DFT results

r²SCAN run on PaB2P2N7(110) surface (#31) finished: surface energy = 0.82 J/m^2
r2SCAN+rVV10 run on yttrium thiophosphate(11-1) surface (#12) finished: surface energy = 0.27 J/m^2
r2SCAN+rVV10 run on Yb3GeO (Pnma), (101) surface finished: surface energy = 1.29 J/m^2
r2SCAN+rVV10 run on PdK2H4(301) surface (#139) finished: surface energy = 0.30 J/m^2
r²SCAN run on YCaSi2(011) surface (#31) finished: surface energy = 1.18 J/m^2
r²SCAN run on In4NiK(010) surface (#63), different surface termination, without spin polarization finished: surface energy = 0.57 J/m^2
PBE run on Sn4PtCs(001) surface (#140) finished: surface energy = 0.20 J/m^2
r²SCAN run on hexagonal nickel(II) selenide(10-11) surface finished: surface energy = 0.70 J/m^2
PBE run on Cu2As (P4/nmm), (111) surface finished: surface energy = 0.67 J/m^2
r2SCAN+rVV10 run on OsCa3C(102) surface (#47) (remark: perhaps lowered by a distortion) finished: surface energy = 0.58 J/m^2
r²SCAN run on BiPtSrBa(111) surface (#216) finished: surface energy = 0.12 J/m^2
r²SCAN run on KIr3Ga2 (P6/mmm), (11-21) surface finished: surface energy = 1.15 J/m^2